Computed values

platinum gallium tantalum telluride (PtGaTaTe5) [P-3m1, trigonal] by r2SCAN+rVV10 -> V/N 28 Å³/atom
YIrB [P21/c] by r²SCAN -> V/N 17 Å³/atom